Calculated properties

a-Al2O3 (7.2 OH/nm²), Mo(CO)6 adsorbed on a full inhibitor layer of acetylacetone (enol) (bound by Hacac + OH* → C5H7O2* + H2O; 3.6 per nm²), 1.11 nm² of surface per supercell
functional: r2SCAN+rVV10
remark: one patch of a glass that a learned potential made; the slab has a lower form
shortest adsorbate–surface O–H distance (O of the adsorbate, H of the surface): 2.35 Å
z(Mo, precursor) − z(top heavy atom, undisturbed layer): 1.6 Å
Bader charge of the adsorbate: -0.03 e

OH/NH-covered β-Si3N4(0001), with 6.0 OH nm⁻² and 6.0 NH nm⁻², bis(acetylacetonato)dicarbonylruthenium adsorbed, 1.50 nm² of surface per supercell
functional: r2SCAN+rVV10
remark: the slab has a lower form
shortest adsorbate–surface O–H distance (O of the adsorbate, H of the surface): 1.76 Å
Bader charge of the adsorbate: 0.03 e

a-SiO2 (4.1 OH/nm²), butanal adsorbed, 1.45 nm² of surface per supercell
functional: r2SCAN+rVV10
remark: one patch of a glass that a learned potential made; the slab has a lower form
shortest adsorbate–surface O–H distance (O of the adsorbate, H of the surface): 1.80 Å
Bader charge of the adsorbate: 0.05 e